We ran r2SCAN+U on NaGdTi2O6 (Pmn21) and found that its G is 91 GPa and its elastic modulus (E) is 232 GPa. When AgPt2Se4 (Fd-3m, cubic) is calculated with r2SCAN+rVV10, the G is 15 GPa and the elastic modulus (E) is 42 GPa. We ran r2SCAN+D4 on ScSbS3 (R-3m, rhombohedral) and found that its G is 19 GPa and its elastic modulus (E) is 49 GPa. When Be15Ge16AsP32 (P-4, tetragonal) is calculated with DFT (r2SCAN), the G is 47 GPa and the elastic modulus (E) is 120 GPa. When Sr7AgRu8F48 (P-1) is calculated with DFT (r2SCAN), the G is 21 GPa and the elastic modulus (E) is 55 GPa. When ordered Sr0.25Ca0.75Si (Pmm2, orthorhombic) is calculated with DFT (r2SCAN), the G is 38 GPa and the elastic modulus (E) is 93 GPa. When ordered Sr0.25Ca0.75O (C2/m, monoclinic) is calculated with DFT (r2SCAN), the G is 74 GPa and the elastic modulus (E) is 180 GPa. When La3Nb8O24 (C2/m, monoclinic) is calculated with r2SCAN+rVV10, the G is 77 GPa and the elastic modulus (E) is 205 GPa. When CuSb3 (R-3m) is calculated with r2SCAN+rVV10, the G is 31 GPa and the elastic modulus (E) is 81 GPa. We ran DFT (LDA) on rock-salt LaSb (Fm-3m, cubic) and found that its G is 33 GPa and its elastic modulus (E) is 84 GPa. When Mg2CdSe3 (I-4m2, tetragonal) is calculated with r2SCAN+rVV10, the G is 16 GPa and the elastic modulus (E) is 44 GPa. When La3Ir2Cu (Pnma, orthorhombic) is calculated with DFT (r2SCAN), the G is 19 GPa and the elastic modulus (E) is 52 GPa.